First-principles data

MoS₂, Mo recoil, 2H, 6-fold S-coordinated, 150 atoms at 0 K, r2SCAN+rVV10 cell, knock-on direction ~3° off [101̄0], 65° off a bond direction, 1.4 Å miss distance to the Mo atom 2.8 Å downstream, E_PKA = 51.4 eV, one trajectory
functional: r2SCAN molecular dynamics
instantaneous KE of the primary recoil (t = 69.03 fs): 0.88 eV
instantaneous KE of the primary recoil (t = 103.77 fs): 0.04 eV
instantaneous KE of the primary recoil (t = 150.85 fs): 0.83 eV
instantaneous KE of the primary recoil (t = 228.98 fs): 4.39 eV
instantaneous KE of the primary recoil (t = 340.24 fs): 0.19 eV
instantaneous KE of the primary recoil (t = 509.25 fs): 0.29 eV

GaSb (space group F4̄3m), Sb recoil, primary knock-on atom with 4 bonds to Ga, given 13.1 eV of kinetic energy along [1 0.08 0.09], 55° from head-on with a bonded neighbor, aimed 1.6 Å wide of the Ga atom 4.8 Å ahead, one 144-atom simulation at 0 K
functional: r2SCAN molecular dynamics
instantaneous KE of the primary recoil (t = 76.78 fs): 4.06 eV
instantaneous KE of the primary recoil (t = 116.12 fs): 0.98 eV
instantaneous KE of the primary recoil (t = 176.12 fs): 0.02 eV
instantaneous KE of the primary recoil (t = 258.62 fs): 0.46 eV
instantaneous KE of the primary recoil (t = 386.12 fs): 0.04 eV
instantaneous KE of the primary recoil (t = 573.62 fs): 0.19 eV

WS2, recoiling S atom, 2H polytype, bonded to 3 W, 150-atom cell at 0 K, at r2SCAN+rVV10's lattice, kicked about 3° off [10-10], 65° from pointing at a bonded neighbour, on a line that passes 1.4 Å from the W atom 3.7 Å ahead, one trajectory after a recoil of 24.8 eV
functional: r2SCAN molecular dynamics
remark: may be off, as a trajectory didn't conserve energy well
instantaneous KE of the primary recoil (t = 3.7 fs): 23.67 eV
instantaneous KE of the primary recoil (t = 5.6 fs): 22.46 eV
instantaneous KE of the primary recoil (t = 8.55 fs): 20.19 eV
instantaneous KE of the primary recoil (t = 11.68 fs): 17.67 eV
instantaneous KE of the primary recoil (t = 17.4 fs): 13.57 eV
instantaneous KE of the primary recoil (t = 27.4 fs): 7.52 eV